DFT results

According to r2SCAN, rhombohedral Ac3YK4O8 (R-3m) has a splitting of the top two valence bands of 0.00 eV.
At the r2SCAN+rVV10 level, rhombohedral Zr6BeBa3Cl18 (R-3c) shows a splitting of the top two valence bands of 0.00 eV.
At the r2SCAN+rVV10 level, monoclinic SrLiBrCl2 (P21/m) shows a splitting of the top two valence bands of 0.01 eV.
At the r2SCAN+rVV10 level, monoclinic C27H18Br2 (C2) shows a splitting of the top two valence bands of 0.01 eV.
According to r2SCAN+rVV10, monoclinic PbRbCsS2 (C2/m) has a splitting of the top two valence bands of 0.26 eV.
According to r2SCAN, schiavinatoite (NbBO4) has a splitting of the top two valence bands of 0.39 eV.
At the r2SCAN level, rhombohedral CaHfS3O12 (R3c) shows a splitting of the top two valence bands of 0.00 eV.
At the r2SCAN level, monoclinic Rb2HgC2O6 (C2/m) shows a splitting of the top two valence bands of 0.57 eV.